Calculated properties

- H loss from CCHC* to give CCC* and H* on the Si-terminated (210) facet of TiSi (axis convention b < c < a): r2SCAN+rVV10//rev-vdW-DF2 (remark: the same calculation in rev-vdW-DF2 missed its lab check) forward barrier Ea,fwd, referenced to the adsorbed reactant 1.68 eV
- scission of surface-bound CH2CH into surface-bound CH2 and CH on the Al/Sc termination of Al3Sc(111): RPBE//rev-vdW-DF2 forward barrier Ea,fwd, referenced to the adsorbed reactant 0.98 eV
- the reaction Ta(CH3O)3(NH3)* → Ta(CH3O)3(NH2)* + H* on N-terminated ε-TaN(10-11): r2SCAN+rVV10//rev-vdW-DF2 (remark: the same calculation in rev-vdW-DF2 missed its lab check) forward barrier Ea,fwd, referenced to the adsorbed reactant 0.47 eV
- reaction CH* → C* + H* on Si-terminated C54-TiSi2(111): r2SCAN+rVV10//rev-vdW-DF2 (remark: the same calculation in rev-vdW-DF2 missed its lab check) forward barrier Ea,fwd, referenced to the adsorbed reactant 1.28 eV
- the reaction cyclo[C(CHCH)CHCHCHCH]* → cyclo[C(CCH)CHCHCHCH]* + H* on Mo(110): optB88-vdW//rev-vdW-DF2 (remark: the same calculation in rev-vdW-DF2 missed its lab check) forward barrier Ea,fwd, referenced to the adsorbed reactant 0.64 eV
- decomposition of chemisorbed or physisorbed Ti(NH)Cl2 to surface-bound Ti(NH)Cl and Cl on N/Ti-terminated TiN(100): optB88-vdW//rev-vdW-DF2 (remark: the same calculation in rev-vdW-DF2 missed its lab check) forward barrier Ea,fwd, referenced to the adsorbed reactant 1.17 eV
- CH3C(C)OH(ads) → CH3C(C)O(ads) + H(ads) on the Rh(111) surface: rev-vdW-DF2 (remark: this method missed its lab check) forward barrier Ea,fwd, referenced to the adsorbed reactant 0.56 eV
- reaction AlH(N(CH3)2)2* → Al(N(CH3)2)2* + H* on Al/Rh-terminated RhAl(110): r2SCAN+rVV10//rev-vdW-DF2 (remark: the same calculation in rev-vdW-DF2 missed its lab check) forward barrier Ea,fwd, referenced to the adsorbed reactant 0.20 eV, transition-state energy relative to the gas-phase reactant -3.50 eV
- decomposition of adsorbed SiH2N(CH3)2 to adsorbed N(CH3)2 and adsorbed SiH2 on the W(110) surface: rev-vdW-DF2 (remark: this method missed its lab check) forward barrier Ea,fwd, referenced to the adsorbed reactant 0.36 eV
- CH2CHCH(CH2)O(ads) → CH2CHCHCH2(ads) + O(ads) on the Ir(111) surface: optB88-vdW//rev-vdW-DF2 (remark: the same calculation in rev-vdW-DF2 missed its lab check) forward barrier Ea,fwd, referenced to the adsorbed reactant 1.00 eV
- SiHN(C(CH3)(NCH3))(CH3)* → Me-amd* + SiH* on the Ru(10-15) surface, Me-amd: N,N'-dimethylacetamidinate: RPBE//rev-vdW-DF2 (remark: a lower path, on which other bonds change too, may exist) forward barrier Ea,fwd, referenced to the adsorbed reactant 0.84 eV
- reaction ZrCl4* → ZrCl3* + Cl* on Si-terminated ZrSi2(021) (axes c < a < b): rev-vdW-DF2 (remark: this method missed its lab check; the barrier may be too low, as DFT didn't follow the whole path) forward barrier Ea,fwd, referenced to the adsorbed reactant 0.21 eV, transition-state energy relative to the gas-phase reactant -1.43 eV
- the reaction CH2CH* → C2H2* + H* on Ni/Si-terminated NiSi(010) (axes b < a < c): r2SCAN+rVV10//rev-vdW-DF2 (remark: the same calculation in rev-vdW-DF2 missed its lab check) forward barrier Ea,fwd, referenced to the adsorbed reactant 0.81 eV
- decomposition SiHF3* → SiHF2* + F* over Si-terminated IrSi(011), indexed with b < a < c: optB88-vdW//rev-vdW-DF2 (remark: the same calculation in rev-vdW-DF2 missed its lab check; the path may rise further; only an estimate, as no saddle converged; further bonds break past the saddle) forward barrier Ea,fwd, referenced to the adsorbed reactant 0.15 eV, transition-state energy relative to the gas-phase reactant -0.16 eV
- the reaction MoF* → Mo* + F* on Si-terminated tetragonal MoSi2(112) precovered with 12.1 F per nm², 1.24 nm² cell: optB88-vdW//rev-vdW-DF2 (remark: the same calculation in rev-vdW-DF2 missed its lab check on clean surfaces' barriers; the surface itself rearranges; the barrier may be too high, as the path starts above the reactants' lowest state; the layer rearranges into a higher form than its reference, and a lower one may exist; may include a further rebuilding of the surface) forward barrier Ea,fwd, referenced to the adsorbed reactant 2.57 eV
- the reaction cyclo[CH2CH2CH2CHCHCH]* → chd* + H* on Cu(111), chd: 1,3-cyclohexadiene: r2SCAN+rVV10//rev-vdW-DF2 (remark: the same calculation in rev-vdW-DF2 missed its lab check) forward barrier Ea,fwd, referenced to the adsorbed reactant 0.85 eV
- splitting of chemisorbed SiClI3 into adsorbed SiClI2 and an iodine adatom on Si-terminated TaSi2(10-12): rev-vdW-DF2 (remark: this method missed its lab check) forward barrier Ea,fwd, referenced to the adsorbed reactant 0.12 eV, transition-state energy relative to the gas-phase reactant -0.61 eV
- decomposition of adsorbed CHCHC to adsorbed CHC and adsorbed CH on the Co(0001) surface: rev-vdW-DF2 (remark: this method missed its lab check; the barrier may be too low, as DFT didn't follow the whole path) forward barrier Ea,fwd, referenced to the adsorbed reactant 0.83 eV
- splitting of chemisorbed CH3CHCHC into adsorbed CH2CHCHC and a hydrogen adatom on Si-terminated CoSi2(111): rev-vdW-DF2 (remark: this method missed its lab check) forward barrier Ea,fwd, referenced to the adsorbed reactant 1.20 eV
- the reaction CH3CHC* → CH2CHC* + H* on Si-terminated NiSi2(111): RPBE//rev-vdW-DF2 forward barrier Ea,fwd, referenced to the adsorbed reactant 1.06 eV
- surface reaction SiCl2CH2CHCH2(a) → CH2CHCH2(a) + SiCl2(a) over Ni-terminated Ni2Si(100) (δ phase, axes b < a < c): optB88-vdW//rev-vdW-DF2 (remark: the same calculation in rev-vdW-DF2 missed its lab check) forward barrier Ea,fwd, referenced to the adsorbed reactant 0.97 eV
- surface reaction Hf(NH2)I4(ads) → Hf(HI)(NH)I3(ads) on HfN(100) with Hf/N termination: rev-vdW-DF2 (remark: this method missed its lab check; the program warned about an electronic state) forward barrier Ea,fwd, referenced to the adsorbed reactant 1.57 eV
- the reaction cyclo[CH2CH2CH2CH2CH]* → cyclo[CH2CH2CH2CHCH]* + H* on Al/Co-terminated CoAl(110): r2SCAN+rVV10//rev-vdW-DF2 (remark: the same calculation in rev-vdW-DF2 missed its lab check; the slab's lower magnetic state isn't used) forward barrier Ea,fwd, referenced to the adsorbed reactant 0.04 eV
- decomposition of the NH adsorbate to H and N adatoms on nickel (111): rev-vdW-DF2 (remark: this method missed its lab check) forward barrier Ea,fwd, referenced to the adsorbed reactant 1.37 eV